Computed values

TlGa(SeO4)2 in #12 by r²SCAN => G 22.0 GPa, Young modulus 55.4 GPa, Poisson's coefficient ν 0.26, ρ 5.09 g/cm³, B 30.4 GPa, universal elastic anisotropy index 1.8
Sr2GdRuO6 in #12 by r²SCAN => G 54.5 GPa, Young modulus 146 GPa, Poisson's coefficient ν 0.33, ρ 6.30 g/cm³, B 145 GPa, universal elastic anisotropy index 1.6
BaPdGe2 in #59 by r²SCAN => G 21.0 GPa, Young modulus 56.4 GPa, Poisson's coefficient ν 0.34, ρ 6.66 g/cm³, B 57.0 GPa, universal elastic anisotropy index 5.2
NH4B6PO10(OH)4·H2O in P-1 by r²SCAN+rVV10 => G 16.7 GPa, Young modulus 41.6 GPa, Poisson's coefficient ν 0.24, ρ 1.99 g/cm³, B 19.7 GPa, universal elastic anisotropy index 5.7
Y2Pt3 in C2/m by r²SCAN => G 43.3 GPa, Young modulus 117 GPa, Poisson's coefficient ν 0.35, ρ 12.4 g/cm³, B 130 GPa, universal elastic anisotropy index 0.69
Sc4GaC2Sb in P-6m2 by r²SCAN => G 66.9 GPa, Young modulus 164 GPa, Poisson's coefficient ν 0.23, ρ 4.66 g/cm³, B 101 GPa, universal elastic anisotropy index 0.08
CsSi in #218 by r²SCAN => G 5.7 GPa, Young modulus 15.0 GPa, Poisson's coefficient ν 0.31, ρ 3.39 g/cm³, B 13.4 GPa, universal elastic anisotropy index 0.30
Hf3CuZn2 in #123 by r²SCAN => G 46.7 GPa, Young modulus 125 GPa, Poisson's coefficient ν 0.34, ρ 11.6 g/cm³, B 127 GPa, universal elastic anisotropy index 1.6
Er3FeSi3 in #12 by r²SCAN => G 71.6 GPa, Young modulus 173 GPa, Poisson's coefficient ν 0.21, ρ 7.88 g/cm³, B 98.3 GPa, universal elastic anisotropy index 0.14
ZnMnWO6 in P42nm by r²SCAN+U => G 96.3 GPa, Young modulus 251 GPa, Poisson's coefficient ν 0.30, ρ 7.11 g/cm³, B 210 GPa, universal elastic anisotropy index 1.3
Sr3MgAl in Cmcm by r²SCAN => G 14.2 GPa, Young modulus 34.5 GPa, Poisson's coefficient ν 0.22, ρ 2.77 g/cm³, B 20.4 GPa, universal elastic anisotropy index 0.55
Ho4RhIn in #216 by r²SCAN => G 34.9 GPa, Young modulus 89.4 GPa, Poisson's coefficient ν 0.28, ρ 9.45 g/cm³, B 68.4 GPa, universal elastic anisotropy index 0.00
AgMg2AlS4 in #121 by r²SCAN => G 21.3 GPa, Young modulus 57.5 GPa, Poisson's coefficient ν 0.35, ρ 2.95 g/cm³, B 64.0 GPa, universal elastic anisotropy index 1.1
YSc4Pd5 in #123 by r²SCAN => G 40.7 GPa, Young modulus 109 GPa, Poisson's coefficient ν 0.34, ρ 7.17 g/cm³, B 116 GPa, universal elastic anisotropy index 0.06
Ta3Al2N in #213 by r²SCAN => G 132 GPa, Young modulus 332 GPa, Poisson's coefficient ν 0.26, ρ 11.8 g/cm³, B 227 GPa, universal elastic anisotropy index 0.05
antifluorite Na2S by r²SCAN => G 19.7 GPa, Young modulus 48.8 GPa, Poisson's coefficient ν 0.24, ρ 1.88 g/cm³, B 30.9 GPa, universal elastic anisotropy index 0.00; vs experiment: density = 1.86 g/cm³ (printed as specific gravity), bulk modulus = 49.4 GPa (antifluorite)
MoCrRh2 in #139 by r²SCAN => G 122 GPa, Young modulus 310 GPa, Poisson's coefficient ν 0.27, ρ 10.5 g/cm³, B 227 GPa, universal elastic anisotropy index 0.89
V4NiRh4 in #139 by r²SCAN => G 75.1 GPa, Young modulus 202 GPa, Poisson's coefficient ν 0.35, ρ 9.44 g/cm³, B 215 GPa, universal elastic anisotropy index 1.0
TlMgScCl6 in #163 by r²SCAN+rVV10 => G 9.0 GPa, Young modulus 23.9 GPa, Poisson's coefficient ν 0.32, ρ 3.22 g/cm³, B 19.1 GPa, universal elastic anisotropy index 2.6
Y4InTe3 in Cmmm by r²SCAN+rVV10 => G 32.2 GPa, Young modulus 82.0 GPa, Poisson's coefficient ν 0.27, ρ 6.03 g/cm³, B 59.9 GPa, universal elastic anisotropy index 2.1
La3PdAg2In3 in P-62m by r²SCAN => G 24.8 GPa, Young modulus 66.4 GPa, Poisson's coefficient ν 0.34, ρ 7.89 g/cm³, B 67.8 GPa, universal elastic anisotropy index 0.87
ScRhIr6 in #225 by r²SCAN => G 189 GPa, Young modulus 471 GPa, Poisson's coefficient ν 0.25, ρ 18.6 g/cm³, B 309 GPa, universal elastic anisotropy index 0.27
NiSi2 in #64 by r²SCAN => G 83.5 GPa, Young modulus 214 GPa, Poisson's coefficient ν 0.28, ρ 5.03 g/cm³, B 165 GPa, universal elastic anisotropy index 0.08; vs experiment: NiSi2 (cubic, Fm-3m): density = 4.83 g/cm³ (298 K)
Co3CuGa4 in #123 by r²SCAN => G 71.9 GPa, Young modulus 189 GPa, Poisson's coefficient ν 0.31, ρ 8.96 g/cm³, B 165 GPa, universal elastic anisotropy index 0.93
Ba2Pb3O8 in #12 by r²SCAN => G 27.8 GPa, Young modulus 75.3 GPa, Poisson's coefficient ν 0.36, ρ 7.37 g/cm³, B 85.6 GPa, universal elastic anisotropy index 1.0
HfZrAs2 in P-3m1 by r²SCAN => G 71.4 GPa, Young modulus 181 GPa, Poisson's coefficient ν 0.27, ρ 8.65 g/cm³, B 130 GPa, universal elastic anisotropy index 0.93
ordered Ta0.5Nb0.5O2 in #65 by r²SCAN => G 107 GPa, Young modulus 283 GPa, Poisson's coefficient ν 0.32, ρ 7.95 g/cm³, B 260 GPa, universal elastic anisotropy index 1.8
ScTi9N9 in P-1 by r²SCAN => G 171 GPa, Young modulus 421 GPa, Poisson's coefficient ν 0.23, ρ 5.19 g/cm³, B 259 GPa, universal elastic anisotropy index 0.04
NiZnGa4 in #140 by r²SCAN => G 39.5 GPa, Young modulus 104 GPa, Poisson's coefficient ν 0.32, ρ 7.31 g/cm³, B 96.2 GPa, universal elastic anisotropy index 0.55
BiScIn2O6 in #146 by r²SCAN => G 57.8 GPa, Young modulus 154 GPa, Poisson's coefficient ν 0.34, ρ 7.23 g/cm³, B 153 GPa, universal elastic anisotropy index 0.20
Ca10Bi3Sb3 in P-62m by r²SCAN+rVV10 => G 27.5 GPa, Young modulus 66.8 GPa, Poisson's coefficient ν 0.21, ρ 4.63 g/cm³, B 37.0 GPa, universal elastic anisotropy index 0.45
TaRh5Ga4 in P4/mmm by r²SCAN => G 94.6 GPa, Young modulus 249 GPa, Poisson's coefficient ν 0.32, ρ 11.6 g/cm³, B 224 GPa, universal elastic anisotropy index 0.07